Computed values

| Crystal | Space group | Case | Theory | Remark | Result |
|---|---|---|---|---|---|
| KNbCl6 | F-43m | +1.6% biaxial strain in the (001) plane | DFT (LDA) | - | strain energy 0.691 meV per atom; average of the two in-plane principal stresses (tension taken as positive) 0.221 GPa |
| cubic MgLi2 | Fd-3m, no. 227 | ε_biax = +1% in the (001) plane | DFT (LDA) | without LO-TO splitting | highest optical phonon frequency at Γ 538 1/cm |
| KAuMnS2 | I-4m2 | - | SCAN | not the ground state | magnetic moment per atom 1.0 μB/atom |
| monoclinic CaLaPd4Ge4 | C2/m, no. 12 | uniaxial strain ε = +1.5% along [010] | DFT-PBEsol | - | maximum distance from Ge to its first-shell neighbors 2.545 Å; average strain perpendicular to the loading direction -0.457 % |
| AgCrSeTe | R3m | -1.5% biaxial strain in the (0001) plane | DFT (LDA) | - | largest atomic spin magnetic moment 2.764 μB; average of the two in-plane principal stresses (tension taken as positive) -1.411 GPa |
| monoclinic SnGe2O6 | C2/c, no. 15 | under biaxial strain of +1% in the (001) plane, other dimensions fixed | PET-MAD-S 1.6 (machine-learned potential) | - | strain energy 1.603 meV per atom; average of the two in-plane principal stresses (tension taken as positive) 1.856 GPa |
| monoclinic Ga5AlN6 | Cm, no. 8 | at p = 5 GPa | DFT-PBE | - | unit-cell parameter a 11.70 Å; unit-cell edge length b 3.175 Å; unit-cell edge length c 7.543 Å; mass per unit volume 5.647 g cm⁻³; nearest-neighbor distance averaged over all atoms 1.928 Å; shortest bond length from Ga to its first coordination sphere 1.940 Å |
| trigonal MnFeNi | P3m1, no. 156 | - | DFT (LDA) | - | E_f -0.1 eV per atom |